Calculated properties

PBEsol run on Ga4AlP5 (space group R3m), (11-20) surface, 3.9 Å film finished: ionization energy = 5.68 eV
LDA run on SnPtS4 (space group #12), 2D form, number of layers: 2 finished: ionization energy = 6.17 eV
HSE06@PBE run on (11-20)-oriented Cd2ZnTe3 surface (space group #156), 9.2 Å thick film finished: ionization energy = 5.76 eV
PBE run on (010)-oriented Ag4GeCS6 surface (space group #8), 11.8 Å thick film finished: ionization energy = 5.46 eV
r²SCAN+D3(BJ) run on ordered Ga0.5Al0.5As, slab cut parallel to the (11-20) plane, ~10 Å slab cut parallel to {110} of the cubic parent structure, with P occupying the outermost As sites finished: ionization energy = 5.55 eV
PBE run on (100)-oriented ordered CsCl0.2Br0.8 surface (space group #87), 5.6 Å thick film finished: ionization energy = 5.13 eV
LAK run on (100)-oriented ordered Sn0.25Si0.75 surface (space group #12), 9.9 Å film with H-terminated surfaces finished: ionization energy = 4.90 eV
HSE06@PBE run on Sn2PtS3Se3, neutral S-site vacancy (V_S) (site 1 of 3) in a sheet, 27-atom supercell (remark: doubtful) finished: ionization energy = 5.76 eV
r²SCAN+D4 run on BiSb3Se3Te3, neutral Se vacancy (next to 1 Bi and 5 Sb) in a sheet, 20-atom cell (remark: doubtful) finished: ionization energy = 4.38 eV
WC run on (10-10)-oriented wurtzite HgS surface (space group #186), 10.8 Å thick film finished: ionization energy = 5.50 eV; vs experimental value: HgS (phase not stated): ionisation energy 5.9 eV (photoelectric threshold)
HSE06@PBE run on anhydrite (CaSO4), (100)-oriented surface, 3.5 Å thick film finished: ionization energy = 8.43 eV
r2SCAN run on GaAl4Sb5 (space group Imm2), (010) surface, 10.9 Å film finished: ionization energy = 4.99 eV